Computed values

In3Zr2Sc [Cmmm]
functional: MACE-MPA-0 (machine-learned potential)
remark: without LO-TO splitting
ω_max(Γ): 192 cm^-1

Bi2Mn6P [P-62m]
functional: MACE-MPA-0 (machine-learned potential)
remark: without LO-TO splitting
ω_max(Γ): 413 cm^-1

Al2Cu3Ir2Nb [P3m1]
functional: SevenNet-0 (machine-learned potential)
remark: without LO-TO splitting
ω_max(Γ): 352 cm^-1

Pd2SrO6 [P-31m]
functional: PET-OMat-S (machine-learned potential)
remark: without LO-TO splitting
ω_max(Γ): 586 cm^-1